Computed values

[r²SCAN] La2Pd3Zn4Ga [P-4m2]: Zn 3d PDOS per atom integrated over occupied states = 10, centroid of the occupied Zn 3d PDOS (EF = 0) = -7.38 eV, Ga 4s PDOS per atom integrated over occupied states = 1.4, centroid of the occupied Ga 4s PDOS (EF = 0) = -6.33 eV, Ga 4p PDOS per atom integrated over occupied states = 2.8, centroid of the occupied Ga 4p PDOS (EF = 0) = -2.61 eV